Calculated properties

When the band of the O-H stretch of OH bonded to Si (one mode per cell) at the reacting site before the step O-MoOCl3* + H2O → O-MoOCl2(OH)* + HCl (earlier: MoOCl4 binds at O-H and loses Cl as HCl) on Q³ α-cristobalite SiO2(101) surface (4.9 SiOH nm⁻²) (1.6 nm² cell) is calculated with GGA-PBEsol (remark: not checked against measurements; rough, from few k-points), the per-cell infrared absorption intensity summed over x and y in the surface plane is 170 km/mol.